Simulation summary

Q: What does r2SCAN give for Mg₄AgGa₃ [Pmma]?
A: The ħω_p is 7.06 eV, the √⟨v_F²⟩ is 10.4 ×10⁵ m/s, the product of resistivity and mean free path is 11.0 ×10⁻¹⁶ Ω m², the plasma frequency along the direction where it is lowest is 6.61 eV, the highest plasma frequency ωp in any direction is 7.45 eV and the ρλ along the most favorable axis is 10.2 ×10⁻¹⁶ Ω m².

Task: estimate the r2SCAN result for Cu6Au [R-3m].
Answer: ħω_p 8.08 eV, √⟨v_F²⟩ 10.3 ×10⁵ m/s, product of resistivity and mean free path 8.07 ×10⁻¹⁶ Ω m², plasma frequency along the direction where it is lowest 7.89 eV, highest plasma frequency ωp in any direction 8.18 eV and ρλ along the most favorable axis 7.92 ×10⁻¹⁶ Ω m²

Q: What does r2SCAN give for CaPd₄Zn₈ [I4/mmm]?
A: The ħω_p is 6.23 eV, the √⟨v_F²⟩ is 7.95 ×10⁵ m/s, the product of resistivity and mean free path is 10.8 ×10⁻¹⁶ Ω m², the plasma frequency along the direction where it is lowest is 4.32 eV, the highest plasma frequency ωp in any direction is 7.00 eV and the ρλ along the most favorable axis is 8.70 ×10⁻¹⁶ Ω m².

Q: What does r2SCAN give for Y4AgAl [P4/mmm]?
A: The ħω_p is 2.78 eV, the √⟨v_F²⟩ is 3.60 ×10⁵ m/s, the product of resistivity and mean free path is 23.7 ×10⁻¹⁶ Ω m², the plasma frequency along the direction where it is lowest is 1.41 eV, the highest plasma frequency ωp in any direction is 3.26 eV and the ρλ along the most favorable axis is 17.5 ×10⁻¹⁶ Ω m².

Q: What does r2SCAN give for Hf2V3W [R-3m]?
A: The ħω_p is 3.50 eV, the √⟨v_F²⟩ is 2.31 ×10⁵ m/s, the product of resistivity and mean free path is 9.84 ×10⁻¹⁶ Ω m², the plasma frequency along the direction where it is lowest is 3.39 eV, the highest plasma frequency ωp in any direction is 3.72 eV and the ρλ along the most favorable axis is 8.41 ×10⁻¹⁶ Ω m².

Q: What does r2SCAN give for MgNbAu2 [P4/mmm]?
A: The ħω_p is 6.72 eV, the √⟨v_F²⟩ is 6.66 ×10⁵ m/s, the product of resistivity and mean free path is 7.99 ×10⁻¹⁶ Ω m², the plasma frequency along the direction where it is lowest is 5.08 eV, the highest plasma frequency ωp in any direction is 7.40 eV and the ρλ along the most favorable axis is 6.79 ×10⁻¹⁶ Ω m².

Task: estimate the r2SCAN result for Fe5Co [C2/m].
Answer: ħω_p 5.86 eV, √⟨v_F²⟩ 5.37 ×10⁵ m/s, product of resistivity and mean free path 9.98 ×10⁻¹⁶ Ω m², plasma frequency along the direction where it is lowest 5.64 eV, highest plasma frequency ωp in any direction 6.01 eV and ρλ along the most favorable axis 8.67 ×10⁻¹⁶ Ω m²

Q: What does r2SCAN give for Ba₂Ga₃Si [P-6m2]?
A: The ħω_p is 3.12 eV, the √⟨v_F²⟩ is 4.49 ×10⁵ m/s, the product of resistivity and mean free path is 23.8 ×10⁻¹⁶ Ω m², the plasma frequency along the direction where it is lowest is 1.17 eV, the highest plasma frequency ωp in any direction is 3.73 eV and the ρλ along the most favorable axis is 16.8 ×10⁻¹⁶ Ω m².

Task: estimate the r2SCAN result for Mg₆Pd₂Cu [P-3m1].
Answer: ħω_p 6.94 eV, √⟨v_F²⟩ 9.65 ×10⁵ m/s, product of resistivity and mean free path 10.2 ×10⁻¹⁶ Ω m², plasma frequency along the direction where it is lowest 6.41 eV, highest plasma frequency ωp in any direction 7.19 eV and ρλ along the most favorable axis 9.70 ×10⁻¹⁶ Ω m²

Task: estimate the r2SCAN result for La₂Rh₄AuSn₃ [P-4m2].
Answer: ħω_p 3.41 eV, √⟨v_F²⟩ 4.37 ×10⁵ m/s, product of resistivity and mean free path 19.5 ×10⁻¹⁶ Ω m², plasma frequency along the direction where it is lowest 2.31 eV, highest plasma frequency ωp in any direction 3.84 eV and ρλ along the most favorable axis 15.5 ×10⁻¹⁶ Ω m²

Q: What does r2SCAN give for Ir₂GeSi [P2₁/m]?
A: The ħω_p is 4.48 eV, the √⟨v_F²⟩ is 4.69 ×10⁵ m/s, the product of resistivity and mean free path is 12.8 ×10⁻¹⁶ Ω m², the plasma frequency along the direction where it is lowest is 2.57 eV, the highest plasma frequency ωp in any direction is 6.28 eV and the ρλ along the most favorable axis is 7.69 ×10⁻¹⁶ Ω m².

Q: What does r2SCAN give for La₃Ag₈Al₃ [C2/m]?
A: The ħω_p is 3.28 eV, the √⟨v_F²⟩ is 3.92 ×10⁵ m/s, the product of resistivity and mean free path is 19.4 ×10⁻¹⁶ Ω m², the plasma frequency along the direction where it is lowest is 2.59 eV, the highest plasma frequency ωp in any direction is 3.79 eV and the ρλ along the most favorable axis is 15.0 ×10⁻¹⁶ Ω m².